Computed values

DFT-r2SCAN predicts that Ti2Cu3 (I4/mmm, tetragonal) has a Ti 3d partial density of states at the Fermi level per eV per Ti atom of 0.90 and a Cu 3d partial density of states at the Fermi level per eV per Cu atom of 0.11.

DFT-r2SCAN predicts that Sc3RuSi3 (C2/m, monoclinic) has a Sc 3d partial density of states at the Fermi level per eV per Sc atom of 0.61, a Ru 4d partial density of states at the Fermi level per eV per Ru atom of 0.38 and a Si 3p partial density of states at the Fermi level per eV per Si atom of 0.16.

DFT-r2SCAN predicts that Mg8Cu2Zn (Immm, orthorhombic) has a Cu 3d partial density of states at the Fermi level per eV per Cu atom of 0.034 and a Zn 3d partial density of states at the Fermi level per eV per Zn atom of 0.003.

DFT-r2SCAN gives Mg4NiAu2 (R-3m, rhombohedral) a Ni 3d partial density of states at the Fermi level per eV per Ni atom of 0.38 and an Au 5d partial density of states at the Fermi level per eV per Au atom of 0.031.

DFT-r2SCAN gives Sc2AsP (P63/mmc) a Sc 3d partial density of states at the Fermi level per eV per Sc atom of 0.17, an As 4s partial density of states at the Fermi level per eV per As atom of 0.00, an As 4p partial density of states at the Fermi level per eV per As atom of 0.089 and a P 3p partial density of states at the Fermi level per eV per P atom of 0.050.

DFT-r2SCAN gives Sr6Rh2Sn (Immm, orthorhombic) a Sr 4d partial density of states at the Fermi level per eV per Sr atom of 0.24, a Rh 4d partial density of states at the Fermi level per eV per Rh atom of 0.22, a Sn 5s partial density of states at the Fermi level per eV per Sn atom of 0.015 and a Sn 5p partial density of states at the Fermi level per eV per Sn atom of 0.28.

DFT-r2SCAN predicts that Ca6TaO8 (Fm-3m) has a Ca 3d partial density of states at the Fermi level per eV per Ca atom of 0.28, a Ta 5d partial density of states at the Fermi level per eV per Ta atom of 2.07 and an O 2p partial density of states at the Fermi level per eV per O atom of 0.083.

DFT-r2SCAN gives Dy5Co2B6 (R-3m, rhombohedral) a Dy 5d partial density of states at the Fermi level per eV per Dy atom of 0.48, a Co 3d partial density of states at the Fermi level per eV per Co atom of 0.42 and a B 2p partial density of states at the Fermi level per eV per B atom of 0.078.

DFT-r2SCAN predicts that Y2Mn4Zn3C3 (C2/c, monoclinic) has an Y 4d partial density of states at the Fermi level per eV per Y atom of 0.40, a Mn 3d partial density of states at the Fermi level per eV per Mn atom of 0.52, a Zn 3d partial density of states at the Fermi level per eV per Zn atom of 0.007 and a C 2p partial density of states at the Fermi level per eV per C atom of 0.20.

DFT-r2SCAN gives Sr3Ag3Sn8 (C2/m, monoclinic) a Sr 4d partial density of states at the Fermi level per eV per Sr atom of 0.27, an Ag 4d partial density of states at the Fermi level per eV per Ag atom of 0.045, a Sn 5s partial density of states at the Fermi level per eV per Sn atom of 0.059 and a Sn 5p partial density of states at the Fermi level per eV per Sn atom of 0.33.

DFT-r2SCAN predicts that CaMg2 (Fd-3m, cubic) has a Ca 3d partial density of states at the Fermi level per eV per Ca atom of 0.79.

DFT-r2SCAN predicts that MgCuAuGa (F-43m, cubic) has a Cu 3d partial density of states at the Fermi level per eV per Cu atom of 0.060, an Au 5d partial density of states at the Fermi level per eV per Au atom of 0.058, a Ga 4s partial density of states at the Fermi level per eV per Ga atom of 0.074 and a Ga 4p partial density of states at the Fermi level per eV per Ga atom of 0.38.

DFT-r2SCAN predicts that ScW5Mo6 (Immm) has a Sc 3d partial density of states at the Fermi level per eV per Sc atom of 0.37, a W 5d partial density of states at the Fermi level per eV per W atom of 0.30 and a Mo 4d partial density of states at the Fermi level per eV per Mo atom of 0.57.

DFT-r2SCAN predicts that CuNbSe2 (P21/m, monoclinic) has a Cu 3d partial density of states at the Fermi level per eV per Cu atom of 0.11, a Nb 4d partial density of states at the Fermi level per eV per Nb atom of 0.75 and a Se 4p partial density of states at the Fermi level per eV per Se atom of 0.14.

DFT-r2SCAN gives VRuRhPt (Pmmm, orthorhombic) a V 3d partial density of states at the Fermi level per eV per V atom of 0.48, a Ru 4d partial density of states at the Fermi level per eV per Ru atom of 0.60, a Rh 4d partial density of states at the Fermi level per eV per Rh atom of 0.44 and a Pt 5d partial density of states at the Fermi level per eV per Pt atom of 0.24.

DFT-r2SCAN gives YCu6Al5 (Fddd) an Y 4d partial density of states at the Fermi level per eV per Y atom of 0.49, a Cu 3d partial density of states at the Fermi level per eV per Cu atom of 0.057 and an Al 3p partial density of states at the Fermi level per eV per Al atom of 0.18.